{"formula": "α-cristobalite SiO2(101) surface with 4.9 single silanol groups per nm²", "case": "band of the skeletal bend at C bonded to three C and Hf (3 modes per cell) at the reacting site after the step O-H* + Hf(MeCp)2Me(OMe) → O-Hf(MeCp)2(OMe)* + CH4, A_cell = 1.6 nm²", "xc": "rev-vdW-DF2", "remark": "not checked against measurements; the product may have lower forms", "surface-normal component of the infrared intensity per cell [km/mol]": 0.7}